Calculated properties

r²SCAN with HSE06 band edges predicts that the point defect Li$_\text{i}$ in Al$_8$SbAs$_7$ (F$\bar{4}$3m, No. 216) (ordered alloy) (remark: a lower state may be missing) has a highest stable charge of 1 e and a lowest stable charge of 0.00 e.
rev-vdW-DF2 gives the band of the Si-O stretch of OH bonded to Si (mixed with the motion of the slab's own bonds; the higher in wavenumber of 2 such; 2 modes per cell) at the reacting site after the step O-Ru(C5H5)* + HCOOH → O-Ru(O2CH)* + CpH (earlier: RuCp2 binds at O-H and loses Cp as CpH) on α-cristobalite SiO2(101) with 4.9 single silanols per nm² (1.6 nm² cell) (remark: not checked against measurements; the product may have lower forms) an infrared intensity (per cell, field normal to the surface) of 33 km/mol.
r²SCAN+rVV10//rev-vdW-DF2 predicts that the reaction Ti(CH3)2Cp2(g) + 2 SiHCl3(g) + 18 H2(g) → TiSi2(s) + 12 CH4(g) + 6 HCl(g) (remark: this method missed its lab check, putting depositions too far uphill) has an electronic reaction energy of -9.70 eV, a reaction free energy with each gas at 1 bar (200 °C) of -6.40 eV, a reaction free energy with each gas at 1 bar (300 °C) of -6.20 eV and a reaction free energy with each gas at 1 bar (400 °C) of -5.95 eV.
r2SCAN predicts that an O atom (bonded to 1 In, 1 Ga and 2 Zn; to 2 In, 1 Ga and 2 Zn without the defect; 2.71 Å from the defect) at interstitial H (charge -1; as a hydroxyl; nearest metals Ga at 2.4 Å, Zn at 2.5 Å, In at 2.6 Å, In at 2.8 Å and In at 2.9 Å) in a-In–Ga–Zn–O with cation ratio In:Ga:Zn = 3:1:1 (remark: such values missed their lab check; a learned potential made the glass; it may ionize in a larger cell; metals trap two of the electrons, and in HSE06 such forms are almost never as stable as charge +1; includes a lasting rearrangement of the glass) has a quadrupole coupling C_Q of ¹⁷O of 2.38 MHz and a field-gradient asymmetry η of 0.78.
TASK on r²SCAN geometries gives 3C-SiC (space group F-43m) doped with 1.5×10²¹ cm⁻³ Zn occupying 3.12% of the Si sites (neutral dopants arranged periodically, fixed undoped r2SCAN cell, without spin-orbit interaction) (remark: not checked against measurements; its carriers are neither clearly free nor bound; the valence band edge is ill-defined) a shift on doping of the lowest level into which the valence band edge splits (minority spin) of -0.277 eV, a spectral weight of the lowest level into which the valence band edge splits (minority spin) of 54 %, a shift on doping of the second-lowest level into which the valence band edge splits (minority spin) of 0.607 eV and a spectral weight of the second-lowest level into which the valence band edge splits (minority spin) of 42 %.
PBEsol gives the zinc oxide ZnO (P6$_3$mc, No. 186) (wurtzite-type, compressed along [10$\bar{1}$0] with transverse and shear stresses relaxed to zero) a true compressive stress (at 12% compressive strain) of 10.4 GPa, a true compressive stress (at 14% compressive strain) of 11.0 GPa, a true compressive stress (at 16% compressive strain) of 10.9 GPa and a true compressive stress (at 18% compressive strain) of 9.73 GPa.
HSE06 gives the Nb$_\text{Hf}$–S$_\text{O}$ complex in baddeleyite-type HfO$_2$ (charge -1, spin 1, on the O site with 3 Hf at a mean 2.08 Å, about C1 symmetry, nucleus: S with 1 Nb at 2.34 Å, 3 Hf at 2.37 to 3.06 Å and 1 O at 2.69 Å, part of the defect, 2.34 Å from the atom with the most spin) (remark: the isotropic part lacks core polarization) a principal ³³S hyperfine value (smallest in size) of -4.61 MHz, a principal ³³S hyperfine value (middle in size) of -5.26 MHz and a principal ³³S hyperfine value (largest in size) of -7.23 MHz.
PBEsol on r²SCAN geometries predicts that vacancy-mediated migration of Zr in titanium nitride Ti$_2$N (P4$_2$/mnm, No. 136) (substitutional on the Ti site, paired with V_Ti) (remark: not checked against measurements) has a solute-vacancy binding energy (positive if they attract) of 0.18 eV.
r²SCAN with half a core hole gives an O atom (of a hydroxyl; neighbours Ga at 2.05 Å (which has 6 O), In at 2.15 Å (6 O); H at 0.973 Å; 0.97 Å from the defect) at interstitial H (charge +1; as a hydroxyl; nearest metals Ga at 2.2 Å, In at 2.6 Å, In at 3.0 Å, Ga at 3.1 Å and In at 3.2 Å) in amorphous indium-gallium oxide (3:1 In:Ga) (broadened by 1 eV, energy scale aligned to the experimental peak of ZnO) (remark: such values missed their lab check; a learned potential made the glass) an onset of the O K-edge absorption (where the cross-section reaches 0.25 Mb) of 533.20 eV, a centroid of the O K-edge absorption (over 528 to 548 eV) of 540.02 eV, a peak energy of the O K-edge absorption (1st of 5 peaks) of 536.0 eV, a peak energy of the O K-edge absorption (2nd of 5 peaks) of 538.5 eV, a peak energy of the O K-edge absorption (3rd of 5 peaks) of 541.1 eV and a peak energy of the O K-edge absorption (4th of 5 peaks) of 543.7 eV.
PBEsol gives a 5-atom Sn cluster on 4H-SiC(0001), with one H on each top Si atom (unreacted with the surface) (remark: the same calculation in r2SCAN+rVV10 missed its lab check; the flat form may be barely stable, or a saddle) an energy of the heaped or upright form less the flat-lying form of -1.17 eV.
r²SCAN+rVV10 gives EtOH adsorbed on Si(111), with one F on each top Si atom (coverage 0.87 per nm², intact) (remark: an idealized termination) a deformation energy of the surface of 0.27 eV, a deformation energy of the adsorbate of 0.02 eV, an interaction energy of the deformed adsorbate and surface of -0.71 eV and a nonlocal dispersion term of the adsorption energy of -0.22 eV.
r2SCAN predicts that vacancy-mediated migration of Cr in nickel silicide Ni$_3$Si (Pm$\bar{3}$m, No. 221) (substitutional on the Ni site, paired with V_Ni) has a Bader charge of Cr (at the transition state) of 0.78 e, a magnetic moment of Cr (at the transition state) of 2.69 μB, a relaxation volume (at the transition state) of 2.8 Å³, a shortest Cr-Ni distance (at the transition state) of 2.43 Å and a shortest Cr-Si distance (at the transition state) of 2.49 Å.
r2SCAN gives an isolated [2$\bar{1}$$\bar{1}$0] wire in vacuum, 0.97 nm in diameter, of vanadium silicide VSi$_2$ (P6$_2$22, No. 180) (27-atom V$_9$Si$_{18}$ repeat unit, axial transport at 300 K) (remark: not checked against measurements; partly reconstructed from the ideal cut; magnetic here, unlike the bulk, perhaps spuriously) a ballistic conductance (Fermi level shifted by -0.2 eV) of 3.16 G₀, a ballistic conductance (Fermi level shifted by -0.1 eV) of 2.09 G₀, a ballistic conductance (Fermi level shifted by +0.1 eV) of 3.23 G₀ and a ballistic conductance (Fermi level shifted by +0.2 eV) of 3.43 G₀.
LAK on r²SCAN geometries gives a Ga atom (bonded to 4 O; 3.87 Å from the defect) at an O vacancy holding one H (charge -1; as H on metal; the missing O was bonded to 3 Ga; nearest metals Ga at 1.7 Å, Ga at 1.7 Å, Ga at 2.0 Å, Ga at 3.3 Å and Ga at 3.3 Å) in amorphous Ga$_2$O$_3$ (a-Ga$_2$O$_3$) (remark: such values missed their lab check; a learned potential made the glass; metals trap two of the electrons; the sign means little, as η is near 1) a quadrupole coupling C_Q of ⁷¹Ga of -21.0 MHz.
RPBE on r²SCAN geometries gives vacancy-mediated migration of In in vanadium nitride V$_2$N (P$\bar{3}$1m, No. 162) (on the V sublattice, in a pair with one V vacancy) (remark: not checked against measurements; activation energies built on it missed their lab check) a migration barrier (along [001]) of 3.01 eV, a upper bound on the migration barrier (in all three dimensions) of 3.02 eV and a top of the highest hop in which the guest moves (above the lowest guest-vacancy pair) of 2.97 eV.
DD-RSH-CAM predicts that interstitial F in ZrSiO4 (I41/amd) (remark: a lower state may be missing; this method missed its lab check) has a transition level above valence band (+1/-1) of 3.38 eV and a transition level below conduction band (+1/-1) of 4.62 eV.
PBEsol ΔSCF on r²SCAN+rVV10 geometries predicts that a surface Ru atom (bonded to 9 Ru, and to N of the adsorbate; 1.1 Å below the adsorbate-free surface's top heavy atom) beside reacted SiH2(NHtBu)2 (split into C8H20N2Si (on O and Ru) and 2 × H (on Ru)) on O-precovered Ru(0001) (0.25 ML, hcp sites, 2×2) (surface concentration Γ = 0.57 nm⁻²) (remark: its lab check passed, but had no case like this; other products may be lower) has a core-level Ru 3d5/2 binding energy (from the Fermi level, calibrated to one measured line) of 279.92 eV and a core-level Ru 3d5/2 binding-energy shift (relative to the substrate's own line) of -0.08 eV.
HSE06 gives the point defect F$_\text{i}$ in magnesium zinc selenide MgZn$_7$Se$_8$ (F$\bar{4}$3m, No. 216) (ordered alloy, chemical potentials referenced to the elemental phases) (remark: a lower state may be missing; not checked against measurements) a formation energy with Fermi level in mid gap of -2.23 eV, a most stable charge with Fermi level in mid gap of -1 e, a formation energy with Fermi level at valence band top (charge +1) of -2.17 eV and a formation energy with Fermi level at valence band top (charge -1) of -0.98 eV.
HSE06 gives the F$_\text{O}$–Y$_\text{La}$ complex in hexagonal La$_2$O$_3$ (P$\bar{3}$m1, No. 164) (most stable geometry for each charge state) (remark: not checked against measurements) a transition level above the valence band top at a hydrostatic volume change of -1.5% (+1/-1) of 5.063 eV, a transition level above the valence band top at a hydrostatic volume change of +1.5% (+1/-1) of 4.956 eV, a transition level above the valence band top at -2% biaxial strain in the (001) plane (+1/-1) of 5.098 eV, a transition level above the valence band top at +2% biaxial strain in the (001) plane (+1/-1) of 4.825 eV, a transition level above the valence band top at -1% strain under uniaxial stress along [100] in the most favourable orientation (+1/-1) of 4.981 eV and a transition level above the valence band top at +1% strain under uniaxial stress along [100] in the most favourable orientation (+1/-1) of 4.980 eV.
PBE0-D3(BJ)//ωB97X-D3(BJ) gives the gas-phase silylation NbBr5 + SiHCl3 → Nb(SiCl3)Br4 + HBr (remark: not checked against measurements) an activation enthalpy at 298 K (from separated reactants, singlet path) of 100.6 kJ/mol.
a mean-field microkinetic model on r²SCAN+rVV10//rev-vdW-DF2 (worse than guessing on published processes) predicts that thermal atomic layer deposition of platinum on Pt(111) with platinum acetylacetonate (Pt(acac)2) followed by O$_2$ and then NH$_3$ (doses: 10 Pa for 2 s then 100 Pa for 10 s then 100 Pa for 10 s, with 5 s purges, acac: acetylacetonate) (remark: this model missed its lab check; the model has no sink for the precursor's carbon, so any that stays limits growth) has a lowest temperature of the ALD window (scanned from 50 to 400 °C) of 275 °C.
rev-vdW-DF2 predicts that Cl loss from adsorbed AlCl3 to give AlCl2* and Cl* on the Al/Co termination of CoAl(110) after preadsorption of 3.3 CH2CHCH2/nm² (0.91 nm² cell) (remark: this method missed its lab check on clean surfaces' barriers; the barrier may be too high, as the path starts above the reactants' lowest state; the saddle has no imaginary mode on a rigid slab; the layer rearranges into a higher form than its reference, and a lower one may exist; the clean surface's value is doubtful) has an energy of the transition state less that on the clean surface, both relative to the gas of -0.05 eV.
PBEsol ΔSCF on r²SCAN+rVV10 geometries predicts that a C atom (in CH3; bonded to 3 H, and to Ga of the surface) of reacted Pt(MeCp)Me3 (split into C8H13Pt (on Ga and N) and CH3 (on Ga)) on clean GaN(10$\bar{1}$0) surface (surface concentration Γ = 1.01 nm⁻²) (remark: its lab check passed, but had no case like this; other products may be lower) has a core-level C 1s binding energy (from the vacuum level of the adsorbate-free surface, calibrated to one measured line) of 288.54 eV.
RPBE//rev-vdW-DF2 gives CoF* → Co* + F* on CoSi$_2$(110) (Co/Si termination) (remark: this method puts whole depositions too far uphill) a reaction energy (each species adsorbed separately) of -2.09 eV.
r²SCAN on HSE06 geometries gives the C$_\text{N}$–C$_\text{N}$ complex in BN (F$\bar{4}$3m, No. 216) (charge +1, spin 1/2, about C2v symmetry, nucleus: B with 3 N at 1.51 to 1.53 Å, 1.93 Å from the atom with the most spin, mean of 2 alike) (remark: in a test radical the isotropic part was over 25% off the all-electron value) an isotropic ¹¹B hyperfine coupling a of 0.71 MHz and an axial ¹¹B hyperfine coupling b (A∥ = a + 2b) of 3.14 MHz.
HSE06+D3(BJ) predicts that the hydrogen interstitial (H_i) in the vicinity of the monolayer MoS$_2$/a-SiO$_2$ interface (ML MoS$_2$, d = 0.4 Å from interface 1, coordinated by 1 O for q = +1 and by 1 S for q = -1) (remark: one site in one model; a metastable level; includes a wider rearrangement of the stack; its depth differs with its charge; this method missed its lab check) has a transition level above valence band of monolayer MoS2 (+1/0) of 1.81 eV, a transition level below conduction band of monolayer MoS2 (+1/0) of 0.31 eV, a transition level above valence band of amorphous SiO2 (+1/0) of 4.51 eV and a transition level below conduction band of amorphous SiO2 (+1/0) of 2.96 eV.
RPBE on rescaled r²SCAN geometries gives an isolated [110] wire in vacuum, 1.33 nm in diameter, of Al-Ti compound Al$_3$Ti (I4/mmm, No. 139) (D0₂₂ phase, 48 atoms per 1D unit cell, Al$_{36}$Ti$_{12}$) (remark: not checked against measurements) an excess energy over the bulk crystal (0 K) of 0.472 eV/atom and an excess energy per nominal surface area (0 K) of 1.57 J/m².
rev-vdW-DF2 gives Si$_3$H$_8$* → SiH$_3$SiH$_2$* + SiH$_3$* on silicon-terminated tetragonal MoSi$_2$(112) with 6.5 preadsorbed Br/nm² (simulation cell of 1.24 nm² in the surface plane) (remark: this method missed its lab check on clean surfaces' barriers; the layer has a lower arrangement that the search missed; the barrier may be too high, as the path starts above the reactants' lowest state; the surface itself rearranges; the layer rearranges into a higher form than its reference, and a lower one may exist) an energy of the transition state relative to the gas-phase reactant of 1.35 eV and an energy of the transition state less that on the clean surface, both relative to the gas of 1.36 eV.
r²SCAN with HSE06 band edges gives Sn on Al's site in MgAl2O4 spinel (Fd-3m) (in the growth that favours it most, with chemical potentials relative to the elements of 0 eV for Sn and -4.19 eV for Al) (remark: an unsure finite-size correction; not checked against measurements) a formation energy with Fermi level at valence band top (charge -3) of 22.86 eV.
LAK with a full core hole on r²SCAN geometries gives an O atom (neighbours Ga at 1.78 Å (which has 4 O), Ga at 1.78 Å (4 O)) in amorphous gallium-zinc oxide (1:1 Ga:Zn) (quenched, defect-free, sample ID 1, 1 eV broadening applied, energy calibrant: measured ZnO peak) (remark: not checked against measurements; a learned potential made the glass) a peak cross-section of the O K-edge absorption (the only peak) of 1.01 Mb.
HISS predicts that the Ga$_\text{Hf}$–V$_\text{O}$ complex in hafnium zirconium oxide HfZrO$_4$ (Pc, No. 7) (O site, CN = 2 Hf + 1 Zr, ⟨d⟩ = 2.11 Å, M = 1 μB (q = -2) and 0 μB (q = -3)) (remark: it has rearranged away from the named sites; such barriers missed their lab check, and real ones can be far lower) has a classical capture barrier from the configuration-coordinate curves (electron capture at charge -2) of 0.03 eV and a Marcus capture barrier (electron capture at charge -2) of 0.03 eV.
TASK gives an O vacancy near the amorphous SiO$_2$/β-Ga$_2$O$_3$(010) interface (interface 1, depth 5.8 Å into a-SiO$_2$, 2 silicon neighbors) (remark: one site in one model; shallow levels aren't counted; includes a wider rearrangement of the stack) a stable charge with the Fermi level at the VBM of β-Ga2O3 of 2 e and a stable charge with the Fermi level at the CBM of β-Ga2O3 of 0.00 e.